Crystal & System & Functional & Remark & Result \\
\hline
the reaction Al(N(CH3)2)F2* → AlF2* + N(CH3)2* on Al-terminated RuAl(100) & - & harmonic transition-state theory on RPBE//rev-vdW-DF2 & - & log10 of the rate constant of the forward reaction in s⁻¹ at 200 °C 0.6; log10 of the rate constant of the forward reaction in s⁻¹ at 300 °C 2.8; log10 of the rate constant of the forward reaction in s⁻¹ at 400 °C 4.4; log10 of the reverse rate constant in s⁻¹ at 300 °C, per site at unit coverages 10.6; log10 γ at 300 °C, γ = reaction probability per gas-surface collision -0.1 \\
the reaction Rh(cod)(Cp)* → Rh(cyclo[CCHCHCHCH])(cod)* + H* on Rh(111) & cod: 1,5-cyclooctadiene & harmonic transition-state theory on r²SCAN+rVV10//rev-vdW-DF2 & the same calculation in rev-vdW-DF2 missed its lab check on barriers; the slab's lower magnetic state isn't used & log10 of the rate constant of the forward reaction in s⁻¹ at 200 °C 8.5; log10 of the rate constant of the forward reaction in s⁻¹ at 300 °C 9.3; log10 of the rate constant of the forward reaction in s⁻¹ at 400 °C 9.8; log10 of the reverse rate constant in s⁻¹ at 300 °C, per site at unit coverages -9.6; log10 γ at 300 °C, γ = reaction probability per gas-surface collision 0.0 \\
elementary step Al(C2H5)I* → AlI* + C2H5* on θ-CuAl2(001) with Al termination & - & harmonic transition-state theory on optB88-vdW//rev-vdW-DF2 & the same calculation in rev-vdW-DF2 missed its lab check on barriers & log10 of the rate constant of the forward reaction in s⁻¹ at 200 °C 6.5; log10 of the rate constant of the forward reaction in s⁻¹ at 300 °C 7.5; log10 of the rate constant of the forward reaction in s⁻¹ at 400 °C 8.2; log10 of the reverse rate constant in s⁻¹ at 300 °C, per site at unit coverages 9.3 \\
H atom transfer from adsorbed CH2CHCHCH to the Si-terminated (112) surface of tetragonal MoSi2, leaving CHCHCHCH* & - & harmonic transition-state theory on optB88-vdW//rev-vdW-DF2 & the same calculation in rev-vdW-DF2 missed its lab check on barriers; the surface itself rearranges & log10 of the rate constant of the forward reaction in s⁻¹ at 200 °C -2.6; log10 of the rate constant of the forward reaction in s⁻¹ at 300 °C 0.1; log10 of the rate constant of the forward reaction in s⁻¹ at 400 °C 2.0; log10 of the reverse rate constant in s⁻¹ at 300 °C, per site at unit coverages 2.2 \\
the reaction AlH2(Me-amd)* → AlH2* + Me-amd* on Ru(0001) & Me-amd: N,N'-dimethylacetamidinate & harmonic transition-state theory on r²SCAN+rVV10//rev-vdW-DF2 & the same calculation in rev-vdW-DF2 missed its lab check on barriers & log10 of the rate constant of the forward reaction in s⁻¹ at 200 °C 4.6; log10 of the rate constant of the forward reaction in s⁻¹ at 300 °C 5.6; log10 of the rate constant of the forward reaction in s⁻¹ at 400 °C 6.2; log10 of the reverse rate constant in s⁻¹ at 300 °C, per site at unit coverages 9.8; log10 γ at 300 °C, γ = reaction probability per gas-surface collision 0.0 \\
the reaction CH2C(O)CC(C)O* → CH2C(C)O* + CCO* on Mo(110) & - & harmonic transition-state theory on r²SCAN+rVV10//rev-vdW-DF2 & the same calculation in rev-vdW-DF2 missed its lab check on barriers & log10 of the rate constant of the forward reaction in s⁻¹ at 200 °C 5.0; log10 of the rate constant of the forward reaction in s⁻¹ at 300 °C 6.5; log10 of the rate constant of the forward reaction in s⁻¹ at 400 °C 7.6; log10 of the reverse rate constant in s⁻¹ at 300 °C, per site at unit coverages 2.6 \\
SiClCH3* → SiCH3* + Cl* on Ni/Si-terminated NiSi(111) & - & harmonic transition-state theory on r²SCAN+rVV10//rev-vdW-DF2 & the same calculation in rev-vdW-DF2 missed its lab check on barriers & log10 of the rate constant of the forward reaction in s⁻¹ at 200 °C 10.4; log10 of the rate constant of the forward reaction in s⁻¹ at 300 °C 10.8; log10 of the rate constant of the forward reaction in s⁻¹ at 400 °C 11.1; log10 of the reverse rate constant in s⁻¹ at 300 °C, per site at unit coverages 1.3 \\
the reaction CCN* → CN* + C* on Ir(111) & - & harmonic transition-state theory on optB88-vdW//rev-vdW-DF2 & the same calculation in rev-vdW-DF2 missed its lab check on barriers & log10 of the rate constant of the forward reaction in s⁻¹ at 200 °C -0.3; log10 of the rate constant of the forward reaction in s⁻¹ at 300 °C 2.0; log10 of the rate constant of the forward reaction in s⁻¹ at 400 °C 3.6; log10 of the reverse rate constant in s⁻¹ at 300 °C, per site at unit coverages 4.1 \\
AlHI* → AlH* + I* on Al/Co-terminated CoAl(110) & - & harmonic transition-state theory on rev-vdW-DF2 & this method missed its lab check on barriers & log10 of the rate constant of the forward reaction in s⁻¹ at 200 °C 6.5; log10 of the rate constant of the forward reaction in s⁻¹ at 300 °C 7.5; log10 of the rate constant of the forward reaction in s⁻¹ at 400 °C 8.2; log10 of the reverse rate constant in s⁻¹ at 300 °C, per site at unit coverages 6.9 \\
reaction Ni(iPr-dad)2* → Ni(CH3CH(CH3)NCHCNCH(CH3)CH3)(iPr-dad)* + H* on Si-terminated NiSi2(111) & iPr-dad: 1,4-diisopropyl-1,4-diazabutadiene & harmonic transition-state theory on RPBE//rev-vdW-DF2 & the reactant is unbound in this method, so this means little & log10 of the rate constant of the forward reaction in s⁻¹ at 200 °C 1.2; log10 of the rate constant of the forward reaction in s⁻¹ at 300 °C 3.2; log10 of the rate constant of the forward reaction in s⁻¹ at 400 °C 4.7 \\
reaction cyclo[CH(Si)CHCHCHCH]* → (Cp)* + Si* on Si-terminated IrSi(011) (axes b < a < c) & - & harmonic transition-state theory on r²SCAN+rVV10//rev-vdW-DF2 & the same calculation in rev-vdW-DF2 missed its lab check on barriers & log10 of the rate constant of the forward reaction in s⁻¹ at 200 °C 8.6; log10 of the rate constant of the forward reaction in s⁻¹ at 300 °C 9.5; log10 of the rate constant of the forward reaction in s⁻¹ at 400 °C 10.1; log10 of the reverse rate constant in s⁻¹ at 300 °C, per site at unit coverages 8.6 \\
elementary step C2H2* → CHC* + H* on the Ru/Si-terminated (110) surface of RuSi in the CsCl structure type & - & harmonic transition-state theory on optB88-vdW//rev-vdW-DF2 & the same calculation in rev-vdW-DF2 missed its lab check on barriers & log10 of the rate constant of the forward reaction in s⁻¹ at 200 °C 1.6; log10 of the rate constant of the forward reaction in s⁻¹ at 300 °C 3.8; log10 of the rate constant of the forward reaction in s⁻¹ at 400 °C 5.3; log10 of the reverse rate constant in s⁻¹ at 300 °C, per site at unit coverages 5.6; log10 γ at 300 °C, γ = reaction probability per gas-surface collision 0.0 \\